At the PET-OMat-S (machine-learned potential) level, La2FeO4 (I4/mmm) shows a volume of 13.9 Å³ per atom.
According to PBEsol+DMFT, a slab cut parallel to the (010) plane of Ag2PdF4 (around 9 Å in thickness, indices relative to the ordered structure's axes, outermost F exchanged for H) has a highest long-lived on-site d-electron moment in the paramagnetic (PM) phase of 0.018 μB and a largest instantaneous d-shell moment m_inst of 0.887 μB.
According to HSE06, the InCrO3(0001) surface (R-3) (9.4 Å slab) has a magnetic moment per atom of 0.60 μB per atom.
According to r2SCAN+D3(BJ)-ATM, the (110) surface of CaLaYAg (P4mm) (12.8 Å film) has a D(E) averaged from about 0.2 eV below to about 0.2 eV above E_F of 1.076 states/eV per atom.